| crystal | space group | method | result |
|---|---|---|---|
| Cu3Sc4Te8 | Imm2, orthorhombic | r2SCAN+rVV10 | computed band gap with SOC 0.00 eV |
| GaPt2Rh | P4/mmm, tetragonal | r2SCAN | reflectance at a wavelength of 450 nm 61 %; reflectance at a wavelength of 550 nm 59 %; reflectance at a wavelength of 633 nm 54 %; reflectance at a wavelength of 650 nm 55 % |
| MnO7P2Zn | P21/c, monoclinic | r2SCAN+U | convex hull distance ΔE_hull 0.0 meV per atom; calculated density 3.90 g/cm^3 |
| AgC2GaTi4 | P63/mmc, hexagonal | r2SCAN | Ga 4p electron count per atom (filled states) 2.3; band center ε_4p − EF of occupied Ga states -2.48 eV; C 2p electron count per atom (filled states) 3.4; band center ε_2p − EF of occupied C states -3.48 eV |
| hafnium monosilicide | Cmcm, orthorhombic | r2SCAN | mean Bader effective charge QB of Hf 1.34 e; mean Bader effective charge QB of Si -1.34 e |
| omega-phase zirconium | - | r2SCAN | color coordinate L* 80; a* coordinate in CIELAB color space 0.00; colour coordinate b* -1; chroma (C*ab) 1 |
| C20H24N6NiO4 | P-1, triclinic | r2SCAN+rVV10 | first-neighbor distance r(N–H) 1.02 angstrom; first-neighbor distance r(H–O) 1.03 angstrom; first-neighbor distance r(H–C) 1.08 angstrom; first-neighbor distance r(N–O) 1.29 angstrom; first-neighbor distance r(N–C) 1.31 angstrom; NN C–C separation 1.39 angstrom |
| IO2Rb5 | Cmcm, orthorhombic | r2SCAN+rVV10 | Bader volume averaged over Rb sites 30.2 Å³; Bader volume averaged over O sites 23.1 Å³; Bader volume averaged over I sites 58.1 Å³ |
| BrI2Li2Na | Cmc21, orthorhombic | r2SCAN+rVV10 | computed SOC-corrected minimum direct gap 4.36 eV |
| Ca3HfRh4 | P4/mmm, tetragonal | r2SCAN | Ca 3d PDOS at EF (states/eV/Ca atom) 0.17; Hf 5d PDOS at EF (states/eV/Hf atom) 0.36; Rh 4d PDOS at EF (states/eV/Rh atom) 0.37 |
| Ba3Cs2Cu2S10Sb2 | C2/m, monoclinic | r2SCAN+rVV10 | formation energy from the elements -1.27 eV/atom |
| Al3Hf2NiRh2Ti | Amm2, orthorhombic | r2SCAN | B0 164 GPa |
| CdMnGa4S8 | P-4 | r2SCAN | conduction-band effective mass 0.48 mₑ |
| Al7Ir5Y6 | P63/mcm, hexagonal | r2SCAN | Fermi-level DOS including spin-orbit effects 0.46 per eV per atom; spin-orbit-corrected cohesive energy E_coh 5.52 eV/atom |
| B4CoSc | Pbam, orthorhombic | r2SCAN | ρ × λ (worst axis) 21.5 ×10⁻¹⁶ Ω m² |
| Cs2HNbO4 | Cmc21, orthorhombic | r2SCAN | DOS effective mass md* of the conduction band 0.57 mₑ; 300 K effective density of conduction-band states NC 1.1e+19 per cm³; CB1–CB2 separation 0.70 eV; valence-band hole effective mass 15 mₑ; DOS effective mass m*_DOS (holes) 14 mₑ; effective density of states in the valence band at 300 K 1.3e+21 per cm³ |
| Al2CuPd4Y | R-3m, rhombohedral | r2SCAN | DOS(EF) 0.49 per eV per atom |
| AuGaSc2 | P4/mmm, tetragonal | r2SCAN | color coordinate L* 72; a* coordinate in CIELAB color space 0.00; colour coordinate b* 0.00; chroma (C*ab) 1 |
| sodium hexafluoroarsenate | Fm-3m, cubic | r2SCAN shifted to the HSE06 gap | direct absorption onset at α = 10 μm⁻¹ 9.15 eV; α at 589 nm (direct transitions only) 0.00 per μm; ideal solar cell efficiency for a 0.5 μm thick absorber with direct absorption only 0.0 % |
| O6SbSr2Y | R-3, rhombohedral | r2SCAN | mean atomic volume 14.1 Å3/atom |
| Ca2GaN | P21/m | r2SCAN | formation energy from the elements -0.72 eV/atom |
| Mg2C3 | Pnnm | r2SCAN | electric field gradient Vzz at Mg 1.24 ×10²¹ V/m²; ηQ(Mg) 0.06; magnitude of CQ(Mg) 5.97 MHz; highest nuclear quadrupole resonance frequency of magnesium 1.79 MHz |
| C11H11N3O4 | P-1 | r2SCAN + SOC | valence-band spin splitting 0.00 meV; α (VB spin splitting) 0.00 eV Å; conduction band spin-splitting energy 0.00 meV; spin-splitting strength α in the conduction band 0.00 eV Å |
| Rh2RuTi3 | P4/mmm, tetragonal | r2SCAN | mean Bader effective charge QB of Ti 1.45 e; mean Bader effective charge QB of Ru -1.46 e; mean Bader effective charge QB of Rh -1.45 e |
| Au2NiRh | P4mm, tetragonal | r2SCAN | real part of the dielectric function at 633 nm -15; imaginary part of the dielectric constant at a wavelength of 633 nm 23 |
| C16H16I2O14Zn2 | C2, monoclinic | r2SCAN+rVV10 shifted to the HSE06 gap | direct absorption onset at α = 1 μm⁻¹ 4.27 eV; computed absorption edge offset above Eg 0.03 eV; direct absorption onset at α = 10 μm⁻¹ 4.28 eV; α at 589 nm (direct transitions only) 0.00 per μm; ideal solar cell efficiency for a 0.5 μm thick absorber with direct absorption only 0.0 % |
| BaBi2O6 | Fddd, orthorhombic | r2SCAN | electric field gradient Vzz at Ba -6.54 ×10²¹ V/m²; ηQ(Ba) 0.46; magnitude of CQ(Ba) 37.3 MHz; highest nuclear quadrupole resonance frequency of barium 19.3 MHz; electric field gradient Vzz at Bi 14.1 ×10²¹ V/m²; ηQ(Bi) 0.75 |
| S4Y2Zn | Pnma, orthorhombic | r2SCAN | shear modulus G 29.5 GPa; Young's modulus E 77.6 GPa; Poisson's coefficient ν 0.32; calculated density 3.67 g/cm^3; hydrostatic bulk modulus 70.1 GPa; A^U 0.03 |
| NpO4Rb3 | P2/c, monoclinic | HSE06 | computed direct gap Eg^dir 3.03 eV |
| La3Fe7Ga2 | R-3m | r2SCAN | intraband plasma frequency 1.46 eV; rms electron group velocity at EF 1.61 ×10⁵ m/s; ρ·λ 41.3 ×10⁻¹⁶ Ω m²; min. plasma freq. 1.45 eV; highest plasma frequency ωp in any direction 1.48 eV; ρλ along the most favorable axis 40.6 ×10⁻¹⁶ Ω m² |
| Ni2PtBi6 | P-31m | r2SCAN+rVV10 | real part of the dielectric function at 633 nm -15; imaginary part of the dielectric constant at a wavelength of 633 nm 35 |
| La5CoSb2 | Pbam | r2SCAN+rVV10 | mean atomic volume 30.5 Å3/atom |